DFT results

Compound & Symmetry & System & Theory & Remark & Result \\
\hline
ZrSeS & P3m1 & - & r²SCAN + spin-orbit coupling & The undoped crystal's own electrons and holes change the coefficient by 10 μV/K or more up to 10¹⁹ per cm³ at 900 K, and the second set's often at heavier doping and lower temperature too. Those values hang on the gap, and on giving electrons and holes the same relaxation time. r2SCAN usually makes a gap too narrow. HSE06 gives these bands a gap of 1.19 eV & intrinsic carrier density at 600 K 4.9e+16 cm⁻³; intrinsic carrier density at 900 K 1.5e+18 cm⁻³ \\
CdAl$_4$Sb$_4$S & R3m & T = 300 K & r²SCAN+rVV10 & - & median mean free path of heat-carrying phonons 93 nm; median velocity of the phonons responsible for heat conduction 2.2 km/s; median relaxation time of heat-carrying phonons 45 ps \\
cobalt arsenic sulfide (CoAsS) & P2$_1$3 & mobile holes (h⁺) & HSE06 + spin-orbit coupling & - & thermopower at 600 K for a doping level of 1e+18 cm⁻³ 668 μV/K; thermopower at 600 K for a doping level of 1e+19 cm⁻³ 471 μV/K; thermopower at 600 K for a doping level of 1e+20 cm⁻³ 279 μV/K; thermopower at 600 K for a doping level of 1e+21 cm⁻³ 119 μV/K \\
ZnInGaTe2Se2 & P1 & - & r²SCAN+rVV10 and r²SCAN & - & square of the largest thickness-shear coupling factor k 1.1 %; highest e$_{31}$,f under substrate clamping 0.17 C m⁻²; max. energy harvesting FoM 0.3 GPa \\
BiGa$_2$Al(BO$_3$)$_4$ & C2 & - & r2SCAN meta-GGA & signs depend on the cell's orientation & electrooptic constant r$_{32}$ 0.48 pm/V; electrooptic constant r$_{63}$ -0.43 pm/V \\
Fe7Co & Immm & - & DFT (PBEsol) & - & current-weighted electron mean free path at 300 K 12 nm; spin polarisation of the current towards the majority spin 37 % \\
calcium silicon nitride (CaSiN$_2$) & Pbca & - & r2SCAN meta-GGA & without LO-TO splitting & highest phonon wavenumber at q = 0 (without LO–TO splitting) 1025 cm^-1 \\
zinc tin phosphide (ZnSnP$_2$) & P$\bar{4}$m2 & T = 600 K & r2SCAN meta-GGA & - & frequency at which the normalised accumulated lattice thermal conductivity reaches 50% 56 cm^-1; frequency at which the normalised accumulated lattice thermal conductivity reaches 90% 103 cm^-1 \\